DFT results

[sX-LDA] InSb2Se (space group P-1, triclinic), (010)-oriented surface, 7.0 Å film: electron affinity = 3.86 eV
[HSE06] Zr4AuGaN2 (space group P-6m2, hexagonal): density of states within about 0.4 eV of the Fermi level = 0.342 states/eV per atom
[HSE06+D3(BJ)] Sn2GeS2Se4 (space group P3m1, trigonal), neutral interstitial F atom (F_i), 36-atom cell, from the pure elements (remark: doubtful: it includes the strain energy of another functional's geometry): formation energy = -2.56 eV
[r²SCAN] TaPt (space group P4/mmm), (101) surface, 18.4 Å film: surface energy = 2.41 J/m²
[PBEsol] Ga2Ge2O7 (space group P21/c), In substituting for Ge, 1 in 8 (remark: doubtful): calculated widest gap near the Fermi level = 1.857 eV
[PBEsol] Sc3FeC4 (space group Immm), (010) surface, 4.3 Å film: magnetic moment = 0.00 μB per atom
[r2SCAN+SOC] Zr2AlSi2 (space group C2/c, monoclinic) (remark: doubtful: it includes the strain energy of another functional's geometry): formation energy = -0.78 eV per atom
[SevenNet-0 (machine-learned potential)] AgCuHgGeSe4 (space group I-4), neutral Cu vacancy, 32-atom cell, from the pure elements: formation energy = 0.35 eV